Calculated properties

Task: estimate the r²SCAN on HSE06 geometries result for a pair made of P replacing C and vanadium replacing Si in 4H-CSi (4H polytype, charge 0, spin 1, on the quasi-cubic site of C and the quasi-cubic site of Si, about C3v symmetry, nucleus: V with 4 C at 1.99 to 2.47 Å and 1 P at 2.28 Å, part of the defect and with the most spin) (remark: not checked against measurements).
Answer: quadrupole coupling constant e²qQ/h for ⁵¹V 0.56 MHz

Task: estimate the HSE06 hybrid DFT result for vanadium replacing Al in α-Al₂O₃ (charge +1, spin 1/2, about C1 symmetry, nucleus: V with 6 O at 1.80 to 2.00 Å, part of the defect and with the most spin) (remark: not checked against measurements).
Answer: quadrupole coupling constant e²qQ/h for ⁵¹V -9.05 MHz and electric field gradient asymmetry parameter 0.17